Simulation summary

| Crystal | Symmetry | System | Theory | Result |
|---|---|---|---|---|
| orthorhombic tantalum cobalt boride (Ta₃CoB₃) | Cmcm, orthorhombic | (112)-oriented surface | r2SCAN | surface energy 3.74 J/m2 |
| NbMoMn3P5 | Pmc21 | no spin | r2SCAN+rVV10 | density 6.57 g/cm³; cohesive energy 4.67 eV/atom; states at Fermi level 0.585 per eV per atom |
| monoclinic ordered Sc₀.₆In₀.₄N | Pm, monoclinic | - | r2SCAN | net magnetic moment 0.00 μB/atom |
| Cu2ZnNiO5 | P2/m | - | r2SCAN+U | density 6.20 g/cm³; energy above competing phases 47 meV/atom; states at Fermi level 0.13 per eV per atom |
| MgAl2B28 | P1 | - | the RPA on the volume (on r2SCAN's orbitals) | volume by the RPA 7.85 Å³ per atom |
| orthorhombic magnesium platinum molybdenum oxide (MgPtMoO₆) | Pna2₁, orthorhombic | - | r2SCAN | density 6.87 g/cm³; energy above competing phases 147 meV/atom; cohesive energy 5.06 eV/atom |
| triclinic strontium calcium molybdenum telluride (SrCaMoTe₄) | P1̄, triclinic | - | r2SCAN | formation energy -0.99 eV/atom |
| tetragonal VSbP | I4/mmm, tetragonal | - | r2SCAN+rVV10 | net magnetic moment 0.00 μB/atom |